DFT results

CsRb3K2F6 (space group C2/m) by r2SCAN meta-GGA → theoretical band gap 6.34 eV
TaNi₅Zn₂ (space group I4/mmm, tetragonal) by r2SCAN meta-GGA → theoretical band gap 0.00 eV
SbAsS₃ (space group Pnma, orthorhombic) by r2SCAN+rVV10 → theoretical band gap 1.49 eV; vs experiment: SbAsS3 (amorphous): optical gap = 1.93 eV (film, 298 K, indirect allowed Tauc fit, as-prepared, optical transmission)
Rb₄PaU₃S₁₂ (space group Im3̄m, cubic) by r2SCAN+rVV10 → theoretical band gap 1.04 eV
Cr₂AsO₆ (space group P4₂/mnm, tetragonal) by r2SCAN+U → theoretical band gap 0.00 eV
BiCoSe (space group P213) by HSE06 hybrid DFT → theoretical band gap 0.82 eV
Mg(VO)₄(PO₄)₄ (space group P1, triclinic) by HSE06 hybrid DFT → theoretical band gap 1.60 eV
C₆H₁₈Cl₂N₂O₂Zn (space group P2₁, monoclinic) by HSE06 hybrid DFT → theoretical band gap 6.56 eV
CuMn₂S₄ (space group Fd3̄m, cubic) by r2SCAN meta-GGA → theoretical band gap 0.00 eV
BaGa₂UBr₈ (space group P2/m, monoclinic) by HSE06 hybrid DFT → theoretical band gap 2.26 eV
Cd₂SiO₄ (space group Fddd, orthorhombic) by GW (G0W0 from r2SCAN) → theoretical band gap 3.80 eV
Cs₃K₂TlBr₆ (space group C2/m, monoclinic) by HSE06 hybrid DFT → theoretical band gap 4.63 eV
Pd₂AuSn₄ (space group C2/m, monoclinic) by r2SCAN meta-GGA → theoretical band gap 0.00 eV
Ra2PuAmO6 (space group Fm-3m) by HSE06 hybrid DFT → theoretical band gap 1.28 eV
FrAuNpTe3 (space group Cmcm) by HSE06 hybrid DFT → theoretical band gap 1.10 eV
La₂H₂I₃Cl (space group P3m1, trigonal) by HSE06 hybrid DFT → theoretical band gap 4.16 eV
TiPd₅Ge (space group P4/mmm, tetragonal) by HSE06 hybrid DFT → theoretical band gap 0.00 eV
Zn₂InTeO₆ (space group C2/c, monoclinic) by HSE06 hybrid DFT → theoretical band gap 0.90 eV
C₁₂H₁₈CdN₂O₆ (space group C2/c, monoclinic) by r2SCAN+rVV10 → theoretical band gap 3.02 eV
MgAg2Zn (space group I-4m2) by r2SCAN meta-GGA → theoretical band gap 0.00 eV
BaIrV2O8 (space group P-3) by HSE06 hybrid DFT → theoretical band gap 1.27 eV
C12H14O2 (space group P-1) by r2SCAN+rVV10 → theoretical band gap 4.62 eV
PtF₄ (space group P2₁2₁2₁, orthorhombic) by HSE06 hybrid DFT → theoretical band gap 3.16 eV
K₂P₃ (space group Fmmm, orthorhombic) by GW (G0W0 from r2SCAN) → theoretical band gap 1.94 eV